## ScCoPtGa in F-43m, no. 216
r²SCAN results
remark: metallic, and in good metals electrons carry most of the heat
Pugh's ductility index (B/G): 2.37
longitudinal wave speed c_L: 4.79 km s⁻¹
transverse acoustic velocity: 2.49 km s⁻¹
mean acoustic wave velocity: 2.78 km s⁻¹
T_D: 337 K
minimum lattice thermal conductivity κ_min: 0.90 W m-1 K-1